DFT results

Cl interstitial defect in amorphous InGaZnO₄, charge -1, as a chloride ion, with Cl bonded to Zn at 2.35 Å, In at 2.49 Å by r²SCAN (remark: a learned potential made the glass) -> highest harmonic wavenumber of the defect with the host atoms frozen 268 1/cm, Bader effective charge of that Cl -0.63 e
substitutional N on the O site in amorphous Ga-Zn-O (Ga:Zn = 1:5), at an O position whose bonds measured 1.82 and 1.84 Å to Ga and 1.98 Å to Zn before the defect was introduced by r²SCAN (remark: a learned potential made the glass; not checked against measurements, and a related check on crystals missed; one site in one model; the holes would rather be in the valence band) -> (-/+) CTL above the VBM -0.19 eV
Ta(NH₂)F₂* isomerization to Ta(HF)(NH)F* on ε-TaN(101̄1) (N termination) by rev-vdW-DF2 (remark: this method missed its lab check) -> ETS − EIS, with the adsorbed reactant as initial state 2.10 eV
amorphous In-Ga-Zn-O (In:Ga:Zn = 3:1:2), H atom (neighbours In at 1.89 Å (which has 4 O), In at 1.91 Å (5 O); nearest O at 2.33 and 2.35 Å) at an O vacancy holding one H (charge 0; as H on metal; the missing O was bonded to 3 In and 1 Ga; nearest metals Zn at 1.7 Å, Ga at 1.8 Å, In at 2.5 Å, Zn at 2.9 Å and Zn at 3.5 Å) by HSE06 on r²SCAN geometries (remark: not checked against measurements; a learned potential made the glass; this form is never the stable one in HSE06) -> isotropic hyperfine coupling a_iso(¹H) 17.2 MHz, smallest-magnitude principal value of the ¹H hyperfine tensor 16.4 MHz, principal hyperfine parameter Aii of ¹H (second largest in magnitude) 16.6 MHz, ¹H hyperfine interaction along the principal axis of strongest coupling 18.5 MHz
rocksalt magnesium monoxide, zirconium substitutional on magnesium (Zr_Mg), q = +2, defect density 1×10²⁰ cm⁻³, without phonon-carrier scattering by HSE06 (partly with r²SCAN force constants) + T-matrix and Boltzmann transport (remark: the same calculation in r2SCAN missed its lab check on dopants that give free carriers; the defect's scattering is probably a little low) -> phonon thermal conductivity at room temperature with defect-induced force-constant changes but no mass difference 46.3 W/m-K
the gas-phase dissociation NHBr2⁺ → NHBr⁺ + Br by ωB97M-V//ωB97X-D3(BJ) (remark: not checked against measurements; a ground state's spin is unsure) -> 0 K dissociation energy 2.61 eV
amorphous In-Ga-Zn oxide (In:Ga:Zn = 1:2:1), O atom (bonded to 2 In, 1 Ga and 1 Zn; 3.90 Å from the defect) at interstitial H (charge +1; as a hydroxyl; nearest metals Ga at 2.4 Å, Zn at 2.7 Å, In at 2.7 Å, Ga at 2.8 Å and In at 3.0 Å) by HSE06 on r²SCAN geometries (remark: such values missed their lab check; a learned potential made the glass) -> nuclear quadrupole coupling constant C_Q of ¹⁷O -1.96 MHz
cubic elemental tantalum (Im3̄m, cubic), free-standing 0.44 nm diameter [110] nanowire, 4-atom repeat unit by r²SCAN (remark: this method missed its lab check on elements' work functions; magnetic here, unlike the bulk, perhaps spuriously) -> workfunction ϕ 3.50 eV
NO/RuAl(100) (Al-terminated) by rev-vdW-DF2 (remark: this method missed its lab check) -> chemisorption or physisorption energy (negative if bound) -3.30 eV, formation energy E_f with respect to gaseous NH₃, H₂O and H₂ 0.92 eV
α-aluminum(III) oxide, complex of a nitrogen substitutional on oxygen and a carbon substitutional on oxygen (N_O–C_O), charge +2, spin 1/2, about C1 symmetry, nucleus: Al with 5 O at 1.82 to 2.01 Å and 1 N at 2.25 Å, 3.17 Å from the atom with the most spin by PBEsol on HSE06 geometries -> e²qQ/h of ²⁷Al 4.19 MHz, net spin within the atom's Voronoi cell 0.017 electrons
diamond-cubic Ge (Fd-3m), B on Ge's site next to interstitial H, at the measured lattice, charge 0, atom: Ge with 1 H at 1.74 Å, 3 Ge at 2.44 Å and 1 B at 3.04 Å, 1.7 Å from the defect by HSE06 ΔSCF on r²SCAN geometries (remark: such values missed their lab check; one k-point can split like atoms by about 0.3 eV) -> change in germanium 2p binding energy from its perfect-crystal value 0.67 eV
an isolated pair of neutral O and Ar atoms, lowest electronic state found, relative to the separate atoms by scalar-relativistic r²SCAN (remark: not checked against measurements) -> interatomic potential at 0.8 Å 73.64 eV, interatomic potential at 0.9 Å 41.28 eV, interatomic potential at 1 Å 23.26 eV, interatomic potential at 1.1 Å 13.22 eV, interatomic potential at 1.2 Å 7.671 eV, interatomic potential at 1.3 Å 4.640 eV
amorphous Ga2O3, O atom (bonded to 3 Ga; to 4 Ga without the defect; 3.00 Å from the defect) at an O vacancy (charge +2; the missing O was bonded to 2 Ga; nearest metals Ga at 2.4 Å, Ga at 2.7 Å, Ga at 3.0 Å, Ga at 3.3 Å and Ga at 3.5 Å) by LAK on r²SCAN geometries (remark: such values missed their lab check; a learned potential made the glass) -> nuclear quadrupole coupling constant C_Q of ¹⁷O 3.74 MHz
gas-phase oxidative addition IrCp(CO) + CH3OH → IrH(CH3O)Cp(CO) by CCSD(T)//ωB97X-D3(BJ) (remark: the same calculation in ωB97M-V missed its lab check on activation energies; strong spin-orbit coupling is left out; its basis overbinds saddles with such heavy atoms, so the barrier is probably too low) -> enthalpy of activation at 298 K (singlet pathway, from separated reactants) -56.9 kJ/mol
amorphous Si3N4 with 4.3 NH2 and 4.3 NH per nm², butyltrihydroxysilane adsorbed, 1.16 nm² cell by transition-state theory on HSE06-D3(BJ)//r²SCAN+rVV10 (remark: not checked against measurements; one patch of a glass that a learned potential made; the slab has a lower form) -> Ea(molecular desorption, 250 °C) in the Arrhenius rate law 1.44 eV, 150 °C rate constant for desorption as the intact molecule, as log10(k/s⁻¹) 3.0, 250 °C rate constant for desorption as the intact molecule, as log10(k/s⁻¹) 6.3, 350 °C rate constant for desorption as the intact molecule, as log10(k/s⁻¹) 8.5, 450 °C rate constant for desorption as the intact molecule, as log10(k/s⁻¹) 10.1
α-cristobalite SiO₂(101) at a surface fluorine density of 4.9 nm⁻², ligand transfer F* + SiCl4 → Cl* + SiFCl3, which hands Cl to a top Si atom (originally bonded to 3 O and 1 F), 1.63 nm² supercell by ωB97M-V//r²SCAN+rVV10 (remark: r2SCAN+rVV10 missed its lab check on barriers) -> ΔE‡ relative to the adsorbed state 2.14 eV, ETS relative to the separated reactants 1.75 eV, backward barrier from the adsorbed product state 2.18 eV, maximum energy climb along the path through desorption, from any state to a later one 2.14 eV